{"formula": "AlB2-type YB₂", "sg": "P6/mmm, hexagonal", "case": "Pb substituting for Y, 1 in 8", "xc": "r2SCAN+SOC", "substitution energy E_sub [eV]": 4.3}